{"compound": "BiTaCl8", "space_group": "P2", "method": "PBE+D3(BJ)", "mean Bi-site bond distance (CN = 2) [angstrom]": 2.472}